SrHfO3 (perovskite, 8 f.u.) with Y-for-Hf substitution (×2) and O vacancy (×1), lowest arrangement found, stress-free, space group Pm by r²SCAN+rVV10 (remark: not checked against measurements) -> calculated band gap 3.1 eV
AbA/BcB/CaC/AbA/BcB-stacked 5L MoSe2, sites lettered from the bottom, anions in capitals by rev-vdW-DF2 (remark: not checked against measurements) -> calculated band gap 0.9 eV
wurtzite AlN with Sc on 41.7% of the cation sites, (0001) film at -2% biaxial strain, one quasi-random Al28Sc20N48 cell by LDA (remark: the same calculation in HSE06 missed its lab check) -> calculated band gap (counting any defect levels) 3.3 eV
monoclinic (P21/c) Hf0.5Zr0.5O2 with Pb on 3.12% of the cation sites and compensating vacancies on 1.56% of the O sites, stress-free, one quasi-random Zr16Hf15PbO63 cell by r²SCAN+rVV10 (remark: not checked against measurements) -> calculated band gap (counting any defect levels) 3.4 eV